triclinic Ag2AsInS4 (No. 1)
functional: DFT (r2SCAN)
mean polar LO phonon energy: 24 meV

AgIO4 (I41/a)
functional: DFT (r2SCAN)
mean polar LO phonon energy: 28 meV

DyAgSe2 (P212121)
functional: DFT (r2SCAN)
mean polar LO phonon energy: 23 meV

tetragonal O6ScSnTa (No. 102)
functional: DFT (r2SCAN)
mean polar LO phonon energy: 83 meV

rhombohedral LaNaSe2 (No. 166)
functional: r2SCAN+rVV10 and r2SCAN
mean polar LO phonon energy: 26 meV

trigonal O9V2Zn4 (No. 165)
functional: DFT (r2SCAN)
mean polar LO phonon energy: 63 meV

La3GaOS5 (Pnma)
functional: DFT (r2SCAN)
mean polar LO phonon energy: 37 meV

zinc-blende ClCu (No. 216)
functional: DFT (r2SCAN)
mean polar LO phonon energy: 24 meV

Ag3PSe4 (Pmn21)
functional: DFT (r2SCAN)
mean polar LO phonon energy: 16 meV

monoclinic Ag3RbS2 (No. 12)
functional: DFT (r2SCAN)
mean polar LO phonon energy: 19 meV

Dy3CuSiSe7 (P63)
functional: DFT (r2SCAN)
mean polar LO phonon energy: 22 meV

tetragonal BaS3 (No. 113)
functional: r2SCAN+rVV10 and r2SCAN
mean polar LO phonon energy: 22 meV

monoclinic MgS7Y4 (No. 8)
functional: DFT (r2SCAN)
mean polar LO phonon energy: 28 meV

MoSe2 (P-6m2)
functional: r2SCAN+rVV10 and r2SCAN
mean polar LO phonon energy: 37 meV

orthorhombic GaMgO4Rh (No. 74)
functional: DFT (r2SCAN)
mean polar LO phonon energy: 72 meV

orthorhombic HgS2Zn (No. 33)
functional: DFT (r2SCAN)
mean polar LO phonon energy: 27 meV

trigonal BiO6PtSb (No. 163)
functional: DFT (r2SCAN)
mean polar LO phonon energy: 44 meV

tetragonal HfO4Sn (No. 109)
functional: DFT (r2SCAN)
mean polar LO phonon energy: 73 meV

orthorhombic Ca2CdP2 (No. 36)
functional: DFT (r2SCAN)
mean polar LO phonon energy: 36 meV

tetragonal In2SSe2 (No. 109)
functional: r2SCAN+rVV10 and r2SCAN
mean polar LO phonon energy: 22 meV

half-Heusler LiPZn
functional: DFT (r2SCAN)
mean polar LO phonon energy: 45 meV

KNiPS4 (P42/mnm)
functional: r2SCAN+rVV10 and r2SCAN
mean polar LO phonon energy: 27 meV

rhombohedral AsCuSSi (No. 160)
functional: DFT (r2SCAN)
mean polar LO phonon energy: 43 meV

hexagonal S2Zr (No. 186)
functional: r2SCAN+rVV10 and r2SCAN
mean polar LO phonon energy: 39 meV